First-principles data

PBE+D4 predicts that intermetallic Cu$_{2}$GaAl$_{2}$ in P3m1 (at a pressure of 8 GPa) has a density of states within about 0.2 eV of the Fermi level of 0.261 states/eV per atom.

DFT (PBE) predicts that Sr2RuSnO6 in C2/m (-0.5% uniaxial strain along [100]) has a density of states within about 0.2 eV of the Fermi level of 0.478 states/eV per atom, a spin polarisation near the Fermi level of -99.88 % and a largest spin moment on one atom of 1.449 μB.

DFT-LDA gives ZrAlB4 in Pmmm (+2% biaxial strain in the (001) plane, other dimensions held) a density of states within about 0.2 eV of the Fermi level of 0.168 states/eV per atom, an energy relative to the unstrained cell of 12.14 meV/atom and a mean in-plane stress, positive in tension of 10.21 GPa.

DFT (PBE) predicts that Sn2MgIn in Fm-3m (on the lattice of Sn2AuIn) (remark: doubtful) has a density of states within about 0.2 eV of the Fermi level of 0.483 states/eV per atom and a mean Fermi velocity of 9.040 10⁵ m/s.

DFT (PBEsol) gives WMoN2 in P-3m1 (+2% biaxial strain in the (10-10) plane) a density of states within about 0.2 eV of the Fermi level of 0.467 states/eV per atom, a mean Fermi velocity of 7.057 10⁵ m/s, an energy relative to the unstrained cell of 18.55 meV/atom and a mean in-plane stress, positive in tension of 14.90 GPa.

DFT (PBE) gives intermetallic Fe$_{2}$Co$_{2}$PtNi in P4/mmm a density of states within about 0.2 eV of the Fermi level of 0.888 states/eV per atom, a spin polarisation near the Fermi level of -66.60 % and a largest spin moment on one atom of 2.797 μB.

DFT (PBEsol) predicts that intermetallic Ni$_{6}$CuAl in P4/mmm (applied [001]–[110] shear of +3.6%) has a density of states within about 0.2 eV of the Fermi level of 1.086 states/eV per atom, a spin polarisation near the Fermi level of -38.97 %, a largest spin moment on one atom of 0.415 μB, an energy relative to the unstrained cell of 5.616 meV/atom and a shear stress of 4.640 GPa.

WC gives C15 ZrCo$_{2}$ (FM state) a density of states within about 0.2 eV of the Fermi level of 1.308 states/eV per atom and a largest spin moment on one atom of 0.000 μB.

PBE+D3(BJ) predicts that VSnS4 in P-3m1 (+1% uniaxial strain along [1-100]) has a density of states within about 0.2 eV of the Fermi level of 0.325 states/eV per atom, a spin polarisation near the Fermi level of 89.54 %, a largest spin moment on one atom of 1.101 μB, an energy relative to the unstrained cell of 0.716 meV/atom and a uniaxial stress, positive in tension of 1.136 GPa.

DFT (PBE) predicts that ZrW2Mo in P2/m (at 10 GPa) has a density of states within about 0.2 eV of the Fermi level of 0.727 states/eV per atom and a mean Fermi velocity of 5.270 10⁵ m/s.

DFT (PBE) gives Sc2FeAl3 in R-3m a density of states within about 0.2 eV of the Fermi level of 0.892 states/eV per atom, a spin polarisation near the Fermi level of -19.60 % and a largest spin moment on one atom of 1.804 μB.

DFT (PBEsol) gives intermetallic PdHg$_{2}$Zn in Pmm2 (-3% isotropic strain within the (001) plane) a density of states within about 0.2 eV of the Fermi level of 0.337 states/eV per atom and a mean in-plane stress, positive in tension of -4.060 GPa.

AM05 gives Mn2IrCo in C2/m (at 7.5 GPa) (remark: not the ground state) a density of states within about 0.2 eV of the Fermi level of 1.476 states/eV per atom, a mean Fermi velocity of 2.827 10⁵ m/s and a largest spin moment on one atom of 0.000 μB.

r2SCAN+SOC gives TaP (tantalum phosphide) in P$\bar{6}$2m a density of states within about 0.2 eV of the Fermi level of 0.319 states/eV per atom.

DFT (PBEsol) predicts that CaLaRu2O6 in Fm-3m has a density of states within about 0.2 eV of the Fermi level of 0.611 states/eV per atom, a spin polarisation near the Fermi level of -31.56 % and a largest spin moment on one atom of 0.738 μB.

DFT (PBEsol) gives CoAgCu in Imm2 a density of states within about 0.2 eV of the Fermi level of 1.379 states/eV per atom, a mean Fermi velocity of 2.232 10⁵ m/s, a spin polarisation near the Fermi level of -76.76 % and a largest spin moment on one atom of 1.605 μB.

AM05 gives BN in P$\bar{6}$m2 a density of states within about 0.2 eV of the Fermi level of 0.210 states/eV per atom, a mean Fermi velocity of 8.840 10⁵ m/s and an energy relative to the wurtzite structure of 2450 meV/atom.

DFT (PBE) predicts that NbHfGa6 in C2/m has a density of states within about 0.2 eV of the Fermi level of 0.227 states/eV per atom.

DFT (PBE) gives Co2ZrSi6 in Immm a density of states within about 0.2 eV of the Fermi level of 0.218 states/eV per atom.

DFT-LDA predicts that intermetallic TiNbRu$_{4}$Al$_{2}$ in R$\bar{3}$m (-0.5% isotropic strain within the (0001) plane) has a density of states within about 0.2 eV of the Fermi level of 0.545 states/eV per atom.

vdW-DF-cx gives Ga$_{2}$B$_{2}$N$_{3}$P in Pmm2 a density of states within about 0.2 eV of the Fermi level of 0.184 states/eV per atom.

DFT-LDA predicts that fcc Ir in Fm-3m has a density of states within about 0.2 eV of the Fermi level of 0.889 states/eV per atom and a mean Fermi velocity of 8.117 10⁵ m/s.

DFT (PBE) gives VGe$_{3}$ (vanadium germanide) in Pm$\bar{3}$n a density of states within about 0.2 eV of the Fermi level of 0.563 states/eV per atom, a spin polarisation near the Fermi level of -18.78 % and a largest spin moment on one atom of 1.562 μB.

DFT-LDA predicts that hexagonal NiSe in P6$_{3}$/mmc (+1% isotropic strain within the (11$\bar{2}$0) plane) has a density of states within about 0.2 eV of the Fermi level of 0.598 states/eV per atom, an energy relative to the unstrained cell of 1.363 meV/atom and a mean in-plane stress, positive in tension of 1.635 GPa.